{"formula": "dehydrated a-SiO₂ (1.4 free OH nm⁻², strained and exposed Si)", "case": "(cyclopentadienyl)tris(dimethylamido)hafnium adsorbed, in-plane cell area 1.45 nm², pressure of the gas 10 Pa", "xc": "transition-state theory on rev-vdW-DF2//r2SCAN+rVV10", "remark": "not checked against measurements; one patch of a glass that a learned potential made; the adsorbed molecule has a nearly broken bond; the slab has a lower form", "log10 of the equilibrium fractional coverage by the intact molecule, ignoring reactions (250 °C)": 0.0}
{"formula": "bare (0001) face of ruthenium", "case": "tetrakis(tert-butoxo)hafnium adsorbed on a full inhibitor layer of trimethoxy(propyl)silane (bound by Si(nPr)(OMe)3 → SiC6H15O3* + ½ H2; 1.9 per nm²), in-plane cell area 1.57 nm², pressure of the gas 10 Pa", "xc": "transition-state theory on r2SCAN+rVV10", "remark": "not checked against measurements; with estimated vibrations", "log10 of the equilibrium fractional coverage by the intact molecule, ignoring reactions (250 °C)": -8.1}